## MnP-type ZrTe, (001) facet, film 7.0 angstroms in thickness
DFT-PBEsol results
remark: doubtful: it includes the strain energy of another functional's geometry
surface energy per unit area: 0.86 J m-2